{"compound": "Ga5Al2P4Sb3", "space_group": "Cm", "system": "neutral Al-on-Ga antisite (site 4 of 5), 42-atom cell", "method": "DFT (r2SCAN)", "avg. 1NN radial relaxation around the defect (+ outward, − inward) [Å]": 0.009, "greatest distance moved by any host atom [Å]": 0.024}
{"compound": "tetragonal LaYInGa", "space_group": "P4mm, no. 99", "system": "neutral lanthanum-on-yttrium antisite defect, 32-atom supercell", "method": "DFT (r2SCAN)", "avg. 1NN radial relaxation around the defect (+ outward, − inward) [Å]": 0.069, "greatest distance moved by any host atom [Å]": 0.080}
{"compound": "BaCuAs", "space_group": "P213", "system": "neutral Cu vacancy, 24-atom cell", "method": "DFT (r2SCAN)", "avg. 1NN radial relaxation around the defect (+ outward, − inward) [Å]": 0.094, "greatest distance moved by any host atom [Å]": 0.218}
{"compound": "cubic NiZnAs", "space_group": "F-43m, no. 216", "system": "neutral arsenic-on-nickel antisite defect, 24-atom supercell", "method": "DFT (r2SCAN)", "avg. 1NN radial relaxation around the defect (+ outward, − inward) [Å]": 0.193, "greatest distance moved by any host atom [Å]": 0.210}
{"compound": "monoclinic Hf3ZrC3N", "space_group": "Cm, no. 8", "system": "neutral carbon monovacancy (site 3 of 6), 48-atom supercell", "method": "DFT (r2SCAN)", "avg. 1NN radial relaxation around the defect (+ outward, − inward) [Å]": 0.101, "greatest distance moved by any host atom [Å]": 0.120}
{"compound": "rhombohedral CaSnN2", "space_group": "R-3m, no. 166", "system": "neutral tin monovacancy, 28-atom supercell", "method": "DFT (r2SCAN)", "avg. 1NN radial relaxation around the defect (+ outward, − inward) [Å]": 0.173, "greatest distance moved by any host atom [Å]": 0.184}
{"compound": "tetragonal Mg2Y3", "space_group": "P4/mmm, no. 123", "system": "neutral magnesium monovacancy (site 1 of 2), 40-atom supercell", "method": "DFT (r2SCAN)", "avg. 1NN radial relaxation around the defect (+ outward, − inward) [Å]": -0.046, "greatest distance moved by any host atom [Å]": 0.084}
{"compound": "cubic MgTiIrRh", "space_group": "F-43m, no. 216", "system": "neutral iridium-on-magnesium antisite defect, 32-atom supercell", "method": "DFT (r2SCAN)", "avg. 1NN radial relaxation around the defect (+ outward, − inward) [Å]": 0.043, "greatest distance moved by any host atom [Å]": 0.068}
{"compound": "MnGeO3", "space_group": "Cmcm", "system": "neutral Mn vacancy, 30-atom cell", "method": "DFT (r2SCAN)", "remark": "not the ground state", "avg. 1NN radial relaxation around the defect (+ outward, − inward) [Å]": 0.043, "greatest distance moved by any host atom [Å]": 0.220}
{"compound": "monoclinic Li2MgRuO4", "space_group": "P2/m, no. 10", "system": "neutral ruthenium monovacancy, 32-atom supercell", "method": "DFT (r2SCAN)", "avg. 1NN radial relaxation around the defect (+ outward, − inward) [Å]": 0.224, "greatest distance moved by any host atom [Å]": 0.259}
{"compound": "rhombohedral Ag7In6", "space_group": "R-3m, no. 166", "system": "neutral indium monovacancy (8-fold site), 26-atom supercell", "method": "DFT (r2SCAN)", "avg. 1NN radial relaxation around the defect (+ outward, − inward) [Å]": -0.110, "greatest distance moved by any host atom [Å]": 0.417}
{"compound": "tetragonal CsMg2Zn2As3", "space_group": "P-4m2, no. 115", "system": "neutral arsenic-on-magnesium antisite defect, 32-atom supercell", "method": "DFT (r2SCAN)", "avg. 1NN radial relaxation around the defect (+ outward, − inward) [Å]": 0.050, "greatest distance moved by any host atom [Å]": 0.125}
{"compound": "tetragonal Ta3Si2", "space_group": "P4/mbm, no. 127", "system": "neutral tantalum monovacancy (6-fold site), 30-atom supercell", "method": "DFT (r2SCAN)", "avg. 1NN radial relaxation around the defect (+ outward, − inward) [Å]": -0.142, "greatest distance moved by any host atom [Å]": 0.198}
{"compound": "tetragonal CoFe", "space_group": "P4mm, no. 99", "system": "neutral cobalt-on-iron antisite defect (site 2 of 4), 32-atom supercell", "method": "DFT (PBEsol)", "avg. 1NN radial relaxation around the defect (+ outward, − inward) [Å]": 0.009, "greatest distance moved by any host atom [Å]": 0.026}
{"compound": "RuCo2AlC", "space_group": "P4/mmm", "system": "neutral Co-on-Ru antisite, 30-atom cell", "method": "DFT (PBEsol)", "avg. 1NN radial relaxation around the defect (+ outward, − inward) [Å]": -0.103, "greatest distance moved by any host atom [Å]": 0.103}
{"compound": "orthorhombic In5AlAs3Sb3", "space_group": "Amm2, no. 38", "system": "neutral indium monovacancy (5-fold site), 24-atom supercell", "method": "DFT (PBEsol)", "avg. 1NN radial relaxation around the defect (+ outward, − inward) [Å]": -0.062, "greatest distance moved by any host atom [Å]": 3.261}
{"compound": "rhombohedral Rb2KCu3As2", "space_group": "R-3m, no. 166", "system": "neutral copper monovacancy, 32-atom supercell", "method": "DFT (r2SCAN)", "avg. 1NN radial relaxation around the defect (+ outward, − inward) [Å]": 0.016, "greatest distance moved by any host atom [Å]": 0.323}
{"compound": "triclinic Au5In6Sb4", "space_group": "P1, no. 1", "system": "neutral gold monovacancy (site 4 of 5), 30-atom supercell", "method": "DFT (r2SCAN)", "avg. 1NN radial relaxation around the defect (+ outward, − inward) [Å]": -0.154, "greatest distance moved by any host atom [Å]": 0.445}
{"compound": "MgTiNi", "space_group": "P4/nmm", "system": "neutral Mg-on-Ni antisite, 24-atom cell", "method": "DFT (r2SCAN)", "avg. 1NN radial relaxation around the defect (+ outward, − inward) [Å]": 0.075, "greatest distance moved by any host atom [Å]": 0.155}
{"compound": "cubic Mg6TiO8", "space_group": "Fm-3m, no. 225", "system": "neutral oxygen monovacancy (6-fold site), 30-atom supercell", "method": "DFT (r2SCAN)", "avg. 1NN radial relaxation around the defect (+ outward, − inward) [Å]": 0.016, "greatest distance moved by any host atom [Å]": 0.020}
{"compound": "Fe2ZrO5", "space_group": "Cmcm", "system": "neutral Zr-on-Fe antisite, 48-atom cell", "method": "DFT (r2SCAN)", "avg. 1NN radial relaxation around the defect (+ outward, − inward) [Å]": 0.038, "greatest distance moved by any host atom [Å]": 0.097}
{"compound": "monoclinic Y3Sc2In3N8", "space_group": "Cm, no. 8", "system": "neutral yttrium-on-indium antisite defect (site 3 of 3), 32-atom supercell", "method": "DFT (r2SCAN)", "avg. 1NN radial relaxation around the defect (+ outward, − inward) [Å]": 0.024, "greatest distance moved by any host atom [Å]": 0.056}
{"compound": "tetragonal ScPd14Zn", "space_group": "P4/mmm, no. 123", "system": "neutral palladium monovacancy (site 2 of 5), 32-atom supercell", "method": "DFT (r2SCAN)", "avg. 1NN radial relaxation around the defect (+ outward, − inward) [Å]": -0.032, "greatest distance moved by any host atom [Å]": 0.048}
{"compound": "trigonal RaCo2F6", "space_group": "P-31m, no. 162", "system": "neutral cobalt monovacancy, 27-atom supercell", "method": "DFT (PBEsol)", "avg. 1NN radial relaxation around the defect (+ outward, − inward) [Å]": 0.356, "greatest distance moved by any host atom [Å]": 0.520}